At the r2SCAN level, CsCo$_{5}$S$_{4}$ [No. 12] shows a crystal density of 5.31 g/cc, an energy relative to competing phases of 117 meV per atom, a cohesion energy of 4.08 eV per atom and a Fermi-level density of states of 0.38 per eV per atom.
At the r2SCAN+U+rVV10 level, LuF$_{3}$ [No. 167] shows a crystal density of 5.99 g/cc. As measured, LuF3 (Pnma) has a density of 8.3 g/cm³.
At the r2SCAN level, Y3Co2Ge3 [Cmcm] shows a crystal density of 6.54 g/cc, an energy relative to competing phases of 11 meV per atom, a cohesion energy of 4.91 eV per atom and a Fermi-level density of states of 0.32 per eV per atom.
At the PBE level, B3 MgTe shows a crystal density of 3.66 g/cc, an energy relative to competing phases of -445 meV per atom and a cohesion energy of 2.84 eV per atom. When MgTe (phase not stated) is measured, the cohesive energy is 2.86 eV per atom (heats of formation). When MgTe (wurtzite, P63mc) is measured, the density is 3.85 g/cm³.
According to r2SCAN, TiTaC$_{2}$ [No. 194] has a crystal density of 9.87 g/cc, an energy relative to competing phases of 27 meV per atom, a cohesion energy of 7.84 eV per atom and a Fermi-level density of states of 0.22 per eV per atom.
At the r2SCAN+rVV10 level, CoScTe [No. 216] shows a crystal density of 7.13 g/cc and a cohesion energy of 4.70 eV per atom.
According to r2SCAN, NiCu$_{2}$ [No. 139] has a crystal density of 9.32 g/cc, an energy relative to competing phases of 39 meV per atom, a cohesion energy of 4.11 eV per atom and a Fermi-level density of states of 0.57 per eV per atom.
At the r2SCAN level, Mn$_{2}$CrO$_{6}$ [No. 136] shows a crystal density of 5.16 g/cc, an energy relative to competing phases of 14 meV per atom and a cohesion energy of 5.05 eV per atom.
At the r2SCAN level, Sr$_{2}$Mn$_{2}$O$_{5}$ [No. 55] shows a crystal density of 5.41 g/cc, an energy relative to competing phases of -32 meV per atom and a cohesion energy of 5.33 eV per atom.
At the r2SCAN level, LaHg$_{2}$F$_{7}$ [No. 44] shows a crystal density of 8.18 g/cc and a cohesion energy of 3.80 eV per atom.
At the r2SCAN level, Y3Pt2Si [Pnma] shows a crystal density of 8.49 g/cc, an energy relative to competing phases of 32 meV per atom, a cohesion energy of 5.90 eV per atom and a Fermi-level density of states of 0.71 per eV per atom.
According to PBE, ZrNbF$_{6}$ [No. 225] has a crystal density of 3.30 g/cc, an energy relative to competing phases of 205 meV per atom and a cohesion energy of 5.59 eV per atom.